Calculated properties

Crystal	Symmetry	System	Method	Remark	Result
YScO4	Cm	-1% biaxial strain in the (010) plane	DFT-PBEsol	-	atomic volume 11.4 Å3/atom
Pb3MgS4	R-3m	-	BEEF-vdW	-	mh* (harmonic average over directions) 0.231 mₑ
Au3 Sr1 Zn2	P6/mmm	-	DFT-PBEsol	without LO-TO splitting	highest phonon wavenumber at q = 0 (without LO–TO splitting) 206 cm-1
Cd1 Cu2 Zr1	Fm3̄m	-	DFT (r2SCAN)	-	formation enthalpy -0.18 eV/atom
C4 Cs1 N3	P1̄	-	hybrid DFT (HSE06)	-	calculated VBM–CBM gap 4.87 eV
Mg1 Pd5	P6̄2m	-	DFT-PBEsol	without LO-TO splitting	highest phonon wavenumber at q = 0 (without LO–TO splitting) 267 cm-1
Ir1 Ru1 Sc3 Tl1	I4/mmm	-	hybrid DFT (HSE06)	-	formation enthalpy -0.85 eV/atom
wurtzite indium(III) antimonide	-	biaxially strained by -4.5% in the (0001) plane, cell otherwise fixed	DFT-PBEsol	-	direction-averaged in-plane stress σip (positive for tension) -5.750 GPa
V1 W2 Zr1	P4/mmm	-	DFT (LDA)	-	calculated VBM–CBM gap 0.00 eV
Ba1 Cd1 O2	P3₁21	-	DFT-PBEsol	doubtful	mh* (harmonic average over directions) 5.318 mₑ
Ca3 S2 Sr1 Te2	Cmmm	ε_biax = -0.75% in the (001) plane	AK13	-	average high-frequency dielectric constant 4.645; orientationally averaged refractive index in the long-wavelength limit 2.155
Au1 Ga1 O2	R3̄m	pressure: 10 GPa	DFT (LDA)	-	density of electronic states g(E) within roughly 0.2 eV on either side of the Fermi level 0.043 states/eV per atom
B2 Pb1 S4	I422	-	TASK	doubtful	conduction-band effective mass 1.10 mₑ
Be2CdHgSe4	I-4	-	DFT-PBEsol	-	atomic volume 21.8 Å3/atom
lanthanum tungsten nitride (LaWN₃)	Pmc2₁	-	SevenNet-l3i5 (machine-learned potential)	-	formation enthalpy -1.05 eV/atom
Cr1 Lu1 O1 Y2	P4/mmm	pressure: 15 GPa	TASK	-	density of electronic states g(E) within roughly 0.2 eV on either side of the Fermi level 0.637 states/eV per atom; spin polarisation near the Fermi level -7.68 %; maximum atom-resolved spin moment 4.062 μ_B